Simulation summary

Task: estimate the r2SCAN on r2SCAN+rVV10 geometries result for a polar o-phase (Pca21) HfO2 (111) film with 5 layers of metal ions and vacuum on both sides (1 N on O sites at the positive face and as many added H⁺ at the negative face per 45 Å² cell, polar c axis) (remark: not checked against measurements).
Answer: surface energy (mean of both faces, relative to the crystal and free NH3 and H2O at 0 K) 1.62 J/m², energy relative to the bulk monoclinic (P21/c) phase and free NH3 and H2O at 0 K 515.6 meV per cation, energy of the crystal that it was cut from relative to the bulk monoclinic (P21/c) phase 61.7 meV per cation and energy change from the bare film (per pair of charges put on the faces, taking up NH3 and giving off H2O, negative if favorable) 0.657 eV

Q: What does r2SCAN with semicore states give for an O atom (bonded to 1 In and 2 Ga at 1.84 to 2.34 Å) in amorphous InGaZnO_x (In/Ga/Zn molar ratio 4/2/3) (non-defective cell, melt-quench realization 5) (remark: such values missed their lab check; a learned potential made the glass)?
A: The quadrupole coupling C_Q of ¹⁷O is 5.43 MHz.

Task: estimate the transition-state theory on r2SCAN+rVV10 result for trimethylgallium adsorbed on a full inhibitor layer of aniline (bound by aniline + OH* → C6H6N* + H2O; 4.5 per nm²) on amorphous Al2O3 with 7.2 OH/nm² (1.11 nm² surface unit cell) (remark: not checked against measurements; one patch of a glass that a learned potential made; the slab has a lower form; with estimated vibrations).
Answer: log10 of the rate constant of molecular desorption in s⁻¹ (150 °C) 12.4

Task: estimate the harmonic transition-state theory on optB88-vdW//rev-vdW-DF2 result for CCCHCC* dissociation into CHCC* and C2* on the Al/Ni-terminated NiAl(110) surface (remark: the same calculation in rev-vdW-DF2 missed its lab check on barriers).
Answer: log10 of the forward rate constant in s⁻¹ (200 °C) -3.9, log10 of the forward rate constant in s⁻¹ (300 °C) -0.9, log10 of the forward rate constant in s⁻¹ (400 °C) 1.2 and log10 of the backward rate constant in s⁻¹ (300 °C, per site at unit coverages) 1.5

Q: What does LAK on r2SCAN geometries give for a Zn atom (neighbours O at 1.95, 1.99 and 2.03 Å; H at 1.65 Å; nearest metal Ga at 2.74 Å; 1.65 Å from the defect) at an O vacancy holding one H (charge -1; as H on metal; the missing O was bonded to 2 Ga and 1 Zn; nearest metals Ga at 1.4 Å, Ga at 1.4 Å, Zn at 1.9 Å, Ga at 3.8 Å and In at 3.8 Å) in a-InGaZnO4 (low density, 5.24 g/cc) (remark: such values missed their lab check; a learned potential made the glass; metals trap two of the electrons, and in HSE06 such forms are almost never as stable as charge +1)?
A: The quadrupole coupling C_Q of ⁶⁷Zn is 16.1 MHz and the field-gradient asymmetry η is 0.83.

Task: estimate the optB88-vdW//r2SCAN+rVV10 result for the reaction O-[C5H15N2Si]* + MoCl5 → O-MoCl4* + [C5H15N2Si]Cl at a full inhibitor layer of tris(dimethylamino)(methyl)silane (bound by SiMe(NMe2)3 + H* → SiC5H15N2* + C2H7N; 1.4 per nm²) on amorphous SiO2 with 4.1 OH/nm² (1.45 nm² surface unit cell) (remark: not checked against measurements; one patch of a glass that a learned potential made; the adsorbed precursor is ionized, so this holds only at about one per cell; the slab has a lower form).
Answer: activation barrier (from the adsorbed state) 2.01 eV

Q: What does rev-vdW-DF2 give for an ordered monolayer of the phosphonic acid C8H19O3P (R-PO(OH)2 → RPO3* + H2, R = octyl) on bare W(110) substrate (areal density 4.04 nm⁻², 2-molecule supercell) (remark: this kind of calculation missed its lab check)?
A: The monolayer thickness (from the uncoated surface's top atom to the molecules', not counting H) is 10.7 Å.

Q: What does TASK give for an O vacancy near the interface of SiO2 on Si(001) (0.2 Å into the Si from interface 2, at a site bonded to 2 Si) (remark: one site in one model; shallow levels aren't counted)?
A: The stable charge across the gap of Si is 0.00 e.

Q: What does r2SCAN give for oxygen vacancy with 2 incorporated fluorine atoms near the interface of amorphous Al2O3 on amorphous InGaZnO4 (a-Al2O3 side of interface 1, d = 5.1 Å) (remark: one site in one model; a nearby site is lower; a lower state of another sort isn't counted; a lower structure may be missing; not checked against measurements)?
A: The passivation reaction energy (negative if exothermic) exchanging atoms with F2 molecules (Fermi level at mid-gap of amorphous InGaZnO4) is -7.17 eV and the passivation reaction energy (negative if exothermic) from 2 HF, releasing H2 (Fermi level at mid-gap of amorphous InGaZnO4) is -1.53 eV.

Task: estimate the transition-state theory on r2SCAN+rVV10 result for the reaction [C2F3O2]* + Hf(NMe2)4 → NMe2* + [C2F3O2]Hf(NMe2)3 (Hf(NMe2)4 = tetrakis(dimethylamido)hafnium) at a full inhibitor layer of CF3COOH (bound by CF3COOH + NH2* → C2O2F3* + NH3; 3.4 per nm²) on amorphous Si3N4 with 4.3 NH2 and 4.3 NH per nm² (1.16 nm² cell, gas at 10 Pa) (remark: not checked against measurements; an unconfirmed saddle; its edge-sharing tetrahedra may be unusually reactive; one patch of a glass that a learned potential made; the slab has a lower form; with estimated vibrations).
Answer: log10 of the net rate per site in s⁻¹, ignoring competing reactions (150 °C) -28.1, log10 of the net rate per site in s⁻¹, ignoring competing reactions (250 °C) -23.8 and log10 of the net rate per site in s⁻¹, ignoring competing reactions (350 °C) -21.0

Task: estimate the r2SCAN+rVV10 result for the reaction Si-O + HBr → Si-Br + H-O of one molecule with one Si-O bond in organosilicate glass (SiCOH) with two methyl groups to three Si (modelled as Si27C18O45H54) (at one 1.63 Å bond picked for a low transition state, with the attacked Si bonded to 3 O and 1 C, and the leaving O to 2 Si at an angle of 140° to the bond) (remark: the glass is a bond-switching model).
Answer: zero-point correction to the energy of the molecule beside the bond before it reacts (relative to the free gas and the empty glass) 0.04 eV and zero-point correction to the reaction energy (from the free gas and the empty glass) 0.13 eV

Q: What does a collision-limit estimate on r2SCAN-D4//PBE0-D3(BJ) with Lindemann falloff give for the gas-phase reaction Si(CH3)3(OH) → Si(CH2)(CH3)2(OH) + H (remark: not checked against measurements)?
A: The log10 of an upper bound on the rate constant in s⁻¹ (300 °C, in 100 Pa of N2) is -19.6.

Q: What does transition-state theory on rev-vdW-DF2//r2SCAN+rVV10 (no better than guessing on published processes) give for the initial uptake of methoxo(methyl)bis(methylcyclopentadienyl)hafnium with no inhibitor on bare Cu(111) versus amorphous TiO2 with 4.1 OH per nm² (precursor at 10 Pa) (remark: this method missed its lab check on sticking probabilities; first steps on ideal surfaces, not a film's selectivity; one patch of a glass that a learned potential made; the limits are for a further step that takes 1 s or no time; this approach missed its lab check on selectivity; uptake on Cu(111) may be too high)?
A: The lower limit of log10 of the uptake rate on Cu(111) over that on TiO2 (150 °C) is -11.7, the lower limit of log10 of the uptake rate on Cu(111) over that on TiO2 (250 °C) is -10.8, the lower limit of log10 of the uptake rate on Cu(111) over that on TiO2 (350 °C) is -9.6, the upper limit of log10 of the uptake rate on Cu(111) over that on TiO2 (150 °C) is -3.4, the upper limit of log10 of the uptake rate on Cu(111) over that on TiO2 (250 °C) is -4.1 and the upper limit of log10 of the uptake rate on Cu(111) over that on TiO2 (350 °C) is -4.0.

Q: What does r2SCAN-D4//ωB97X-D3(BJ) give for the gas-phase dissociative ionization e⁻ + TaCl4(acac) → TaCl4⁺ + acac + 2 e⁻ (acac: acetylacetonato) (remark: not checked against measurements)?
A: The thermochemical threshold energy at 0 K is 11.42 eV.

Q: What does HISS give for an O vacancy with added N near the interface of amorphous HfO2 on amorphous In2O3 (1.0 Å into the amorphous HfO2 from interface 1) (remark: one site in one model; includes a wider rearrangement of the stack; the same calculation in HSE06 missed its lab check)?
A: The transition level above valence band of amorphous In2O3 (+4/+2) is 1.96 eV and the transition level above valence band of amorphous In2O3 (+2/-1) is 2.47 eV.

Task: estimate the PBE0-D3(BJ)/SMD//B3LYP-D4 result for the aqueous cleavage of the Sn-O bond of Sn(CH3)(OH)2-OSn(OH)2CH3 (a cluster model of a tin-oxo resist) by HF2⁻ with NH4⁺ (3 extra explicit H2O, [preassociated etchant] = 1 M, via initial coordination of the entering group to the metal) (remark: this method missed its lab check; the change with temperature is unreliable; the metal has fewer neighbors than in many solids, so may react far more easily than its film; the metal may hold too few waters; ωB97M-V's barriers on metals are below measured ones; forms with a further bridge, which can be much lower, were left out).
Answer: log10 of the Eyring rate per bond in s⁻¹ (80 °C, 1 mol/L of preassociated etchant) 6.9

Q: What does PBE0-D3(BJ) on r2SCAN+rVV10 geometries give for the reaction Si-C + H2 → Si-H + H-C of one molecule with one Si-C bond in amorphous silicon oxycarbide with 9% C and no H (modelled as Si42C10O64) (mean over 3 typical bonds) (remark: the same calculation in r2SCAN+rVV10 missed its lab check on reaction energies; the glass is a bond-switching model)?
A: The reaction energy (from the free gas and the empty glass, negative if favourable) is 1.04 eV.

Q: What does ωB97M-V//ωB97X-D3(BJ) give for the TeCl⁺ + NH2 + 2e⁻ channel in electron ionization of gas-phase TeCl(NH2) (remark: not checked against measurements)?
A: The thermochemical threshold energy at 0 K is 11.22 eV.

Q: What does r2SCAN with HSE06 band edges give for a carbon substitutional on dysprosium in C-type Dy<sub>2</sub>O<sub>3</sub> (Wyckoff position 24d, coordinated by 6 O at an average distance of 2.28 Å) (remark: a charge may not be stable; this method missed its lab check on levels)?
A: The zero phonon line (hole capture at charge -2) is 5.03 eV, the relaxation energy (hole capture at charge -2) is 1.31 eV, the mean phonon energy (hole capture at charge -2) is 87 meV, the lower bound on the Huang Rhys factor (hole capture at charge -2) is 15.0, the classical barrier to nonradiative capture (hole capture at charge -2) is 2.64 eV and the emission width at 300 K (hole capture at charge -2) is 0.82 eV.

Q: What does r2SCAN+rVV10 give for a vacuum-separated ZrO2 (100) slab containing 6 cation planes and constructed from the nonpolar orthorhombic structure (space group Pbcn) (indexed using lattice parameters 5.0, 5.6 and 5.2 Å, applied biaxial strain of +3%, nothing adsorbed) (remark: not checked against measurements; the Pbcn crystal isn't quite a minimum)?
A: The surface stress along the cell's 5.34 Å edge (positive if tensile) is -4.05 N/m, the surface stress perpendicular to the cell's 5.34 Å edge (positive if tensile) is -1.07 N/m and the magnitude of the shear surface stress along the cell's 5.34 Å edge is 0.00 N/m.

Q: What does LAK on r2SCAN geometries give for a Zn atom (bonded to 4 O; 3.00 Å from the defect) at interstitial H (charge +1; as a hydroxyl; nearest metals Zn at 2.2 Å, Zn at 2.3 Å, Zn at 2.4 Å, In at 2.8 Å and In at 2.9 Å) in amorphous InGaZnO_x (In/Ga/Zn molar ratio 5/1/6) (remark: such values missed their lab check; a learned potential made the glass)?
A: The quadrupole coupling C_Q of ⁶⁷Zn is 13.4 MHz.

Task: estimate the BEEF-vdW on rev-vdW-DF2 geometries result for an ordered monolayer of the phosphonic acid C4H11O3P (R-PO(OH)2 → RPO3H* + ½ H2, R = butyl) on unfunctionalized TiN(100) (areal density 3.74 nm⁻², 1-molecule supercell) (remark: not checked against measurements).
Answer: reaction energy per molecule (from the uncoated surface and the gas, negative if favourable) -2.78 eV and work function of the uncoated surface 3.15 eV

Task: estimate the r2SCAN result for an O atom (bonded to 1 Ga and 2 Zn; 2.72 Å from the defect) at an O vacancy (charge +2; the missing O was bonded to 1 Ga and 2 Zn; nearest metals Zn at 2.0 Å, Ga at 2.0 Å, Zn at 2.5 Å, Zn at 3.2 Å and Ga at 3.2 Å) in amorphous Ga-Zn oxide (Ga:Zn = 1:5) (remark: not checked against measurements; a learned potential made the glass; without the cell's charged background, about 0.2 eV higher per unit of positive charge; with the core hole its sign may differ).
Answer: initial-state O 1s binding-energy shift (relative to its element's mean in the defect-free film) 0.44 eV and initial-state O 1s binding-energy shift (relative to the same atom without the defect) 0.56 eV

Q: What does HSE06 (relaxed in HSE06) + transition-state theory with r2SCAN prefactors give for H_i in a-Ga-Zn-O (Ga:Zn = 2:1) (structure 5, 168 atoms per cell) (remark: a learned potential made the glass; the activation energy is too high, to judge by measurements)?
A: The log10 of the defect's diffusivity in cm²/s (charge +1, at 100 °C) is -17.2, the log10 of the defect's diffusivity in cm²/s (charge +1, at 200 °C) is -14.0, the log10 of the defect's diffusivity in cm²/s (charge +1, at 300 °C) is -12.0 and the log10 of the defect's diffusivity in cm²/s (charge +1, at 400 °C) is -10.5.